Simulation summary

| Crystal | Symmetry | Method | Result |
|---|---|---|---|
| Na₃AlAs₂ | No. 72 | r²SCAN | net magnetic moment μ 0.00 Bohr magnetons per atom |
| V3Cr2B6 | Cmmm | the RPA on formation and cohesion (on r²SCAN's orbitals) | formation energy E_f at the RPA level -0.68 eV/atom |